| Crystal | Symmetry | System | Functional | Remark | Result |
|---|---|---|---|---|---|
| WInO4 | Cmmm | - | PET-MAD-S 1.6 (machine-learned potential) | - | bulk modulus 230 GPa |
| GaAlB$_2$As$_4$ | Amm2 | - | OFR2 | - | hole mass (harmonic mean over directions) 0.191 m_e |
| LaPt$_2$Au | P4/mmm | - | DFT (LDA) | - | volume 18.5 Å³/atom |
| In2AlSb3 | P3m1 | - | DFT (LDA) | - | volume 31.5 Å³/atom |
| Be$_2$CuGaTe$_4$ | I$\bar{4}$2m | - | GAM | - | calculated band gap 1.06 eV |
| HfTi2Ru | P4/mmm | - | TM | - | volume 16.7 Å³/atom |
| BiMoN$_3$ | Cmcm | (001) plane strained biaxially by -1% | DFT (r2SCAN) | - | volume 14.4 Å³/atom |
| SrBiAsO$_6$ | P312 | (0001) plane strained biaxially by -1.2% | hybrid DFT (HSE06) | without LO-TO splitting | top optical phonon 692 cm-1 |
| PbSiO$_4$ | C222$_1$ | - | DFT (r2SCAN) | - | volume 14.8 Å³/atom |
| L12 TiIr$_3$ | - | (111) plane strained biaxially by -2% | WC | - | density of states within about 0.2 eV of the Fermi level 0.653 states/eV per atom; mean Fermi velocity 5.026 10⁵ m/s |
| ScClI2 | C2/m | - | rVV10 | - | volume 35.4 Å³/atom |
| Hf$_2$Ta$_3$MoC$_6$ | P$\bar{3}$m1 | - | HISS+SOC | - | calculated band gap 0.00 eV |